DFT results

| formula | symmetry | case | theory | result |
|---|---|---|---|---|
| AtCl<sub>3</sub> | Cmc2<sub>1</sub> | - | r2SCAN+D3(BJ) | maximum first-shell bond length around astatine 2.768 Å |
| BiSAt | P2<sub>1</sub>/m | [100] axis strained uniaxially by +1.5% | r2SCAN+D3(BJ) | maximum first-shell bond length around astatine 3.413 Å; mean strain normal to the load axis -0.368 % |